First-principles data

Formula & Symmetry & System & Functional & Remark & Result \\
\hline
single interstitial Sn atom in a-In2O3 & - & charge +4, mean over cells' lowest sites & r²SCAN & this method missed its lab check; a learned potential made the glass & minimum interatomic distance to Sn 2.01 Å \\
ZnO & P63mc & Sn on Zn's site at the threading mixed (a+c) dislocation, Burgers vector 1/3⟨11-23⟩, line along [0001], glide plane (1-100), lowest core structure found, one defect per 10.4 Å of line & r²SCAN & - & distance between tin and its closest atom in the bulk, charge +2 1.97 Å; q_Löwdin(Sn), bulk, defect charge +2 1.56 e \\